Simulation summary

B-doped silica glass with B/Si = 4/15 (simulated as Si<sub>30</sub>B<sub>8</sub>O<sub>72</sub>), reaction B-O + H2 → B-H + H-O of one molecule with one B-O bond, at one 1.36 Å bond picked as typical, with the attacked B bonded to 3 O, and the leaving O to 1 B and 1 Si at an angle of 125° to the bond, at the transition state | r2SCAN+rVV10 (remark: the glass is a bond-switching model; the attacked bond doesn't fully break) | Bader charge of the attacked B: 2.36 e | Bader charge of the leaving O: -1.50 e | Bader charge of the molecule's attacking H: -0.52 e | Bader charge of the transferred H: 0.48 e